crystal & space group & case & theory & on-site force constant (stiffest axis, with all other atoms held) [eV/Å²] & on-site force constant (middle axis, with all other atoms held) [eV/Å²] & on-site force constant (softest axis, with all other atoms held) [eV/Å²] \\
\hline
monoclinic hafnium oxide & - & nearest-neighbor $\mathrm{S_{O}}$–$\mathrm{Sr_{Hf}}$ pair, charge +2, at a 3-fold site of O, C1 symmetry, atom: the defect's S, with 2 O, 4 Hf and 1 Sr as neighbours & r²SCAN & 35.7 & 24.8 & 19.3 \\
m-zirconia & - & nearest-neighbor $\mathrm{N_{O}}$–$\mathrm{Ti_{Zr}}$ pair, charge +2, at a 3-fold site of O, C1 symmetry, atom: the defect's N, with 1 O, 1 Ti and 1 Zr as neighbours & r²SCAN & 30.4 & 15.8 & 6.40 \\
cubic Y2O3 & Ia-3 & N on O's site next to Si on Y's site, charge +3, C1 symmetry, atom: the defect's N, with 1 O, 1 Si and 1 Y as neighbours & r²SCAN & 28.8 & 21.9 & 5.24 \\